Calculated properties

* monoclinic hafnium dioxide, mercury at the hafnium position, total spin moment of 1 μB in the -1 charge state and 0 μB in the -2 charge state: HSE06 hybrid DFT (remark: the host also self-traps holes; such barriers missed their lab check, and real ones can be far lower) classical capture barrier from the configuration-coordinate curves (hole capture at charge -2) 0.22 eV, Marcus capture barrier (hole capture at charge -2) 0.08 eV
* indium gallium zinc oxide (P2/m), vacancy–hydrogen defect pair (Va_O–H_i), cations ordered, O site, first shell of 1 Ga + 3 In with mean distance 2.15 Å, m_tot = 0 μB at q = +3 and 1 μB at q = +2, metastable (not lowest-energy) state at q = +2: HSE06 hybrid DFT (remark: one charge is never the lowest (negative U); the pair isn't bound at some charges; an unsure charge correction; from an extrapolated curve; such barriers missed their lab check, and real ones can be far lower) classical capture barrier from the configuration-coordinate curves (electron capture at charge +3) 0.03 eV, Marcus capture barrier (electron capture at charge +3) 0.05 eV, Marcus capture barrier (hole capture at charge +2) 1.03 eV
* elemental silicon-I, substitutional platinum dopant, total spin moment of 0 μB in the 0 charge state and 1 μB in the -1 charge state: r2SCAN meta-GGA (remark: the spin is unsure; the carrier changes its orbital on the way; from an extrapolated curve; such barriers missed their lab check, and real ones can be far lower) classical capture barrier from the configuration-coordinate curves (electron capture at charge 0) 0.00 eV
* β-trisilicon tetranitride (P63/m), carbon–hydrogen defect pair (C_Si–H_i), spin magnetic moments of 1 and 0 μB in charge states -2 and -3, respectively, metastable in charge state -3: HISS (remark: it has rearranged away from the named sites; one charge is never the lowest (negative U); such barriers missed their lab check, and real ones can be far lower) classical capture barrier from the configuration-coordinate curves (electron capture at charge -2) 0.02 eV, Marcus capture barrier (electron capture at charge -2) 0.02 eV, Marcus capture barrier (hole capture at charge -3) 1.08 eV
* m-zirconium oxide, aluminum at the zirconium position, total spin moment of 1 μB in the 0 charge state and 0 μB in the -1 charge state: DD-r2SCAN (remark: the same atoms are lower as another defect; the host also self-traps holes; from an extrapolated curve; such barriers missed their lab check, and real ones can be far lower) classical capture barrier from the configuration-coordinate curves (hole capture at charge -1) 0.00 eV, Marcus capture barrier (hole capture at charge -1) 0.00 eV
* 4H-carborundum (P63mc), titanium interstitial defect, total spin moment of 3 μB in the +1 charge state and 2 μB in the 0 charge state: HSE06 hybrid DFT (remark: the spin is unsure; from an extrapolated curve; such barriers missed their lab check, and real ones can be far lower) classical capture barrier from the configuration-coordinate curves (electron capture at charge +1) 0.01 eV
* quartz (silicon dioxide) (P3221), copper interstitial defect, spin magnetic moments of 1 and 0 μB in charge states 0 and -1, respectively, metastable in charge state -1: DD-r2SCAN (remark: one charge is never the lowest (negative U); from an extrapolated curve; such barriers missed their lab check, and real ones can be far lower) classical capture barrier from the configuration-coordinate curves (electron capture at charge 0) 0.22 eV
* wurtzite gallium(III) nitride (P63mc), antisite gallium on the nitrogen sublattice, total spin moment of 0 μB in the +4 charge state and 1 μB in the +3 charge state: DD-r2SCAN (remark: one charge is never the lowest (negative U); from an extrapolated curve; such barriers missed their lab check, and real ones can be far lower) classical capture barrier from the configuration-coordinate curves (electron capture at charge +4) 1.22 eV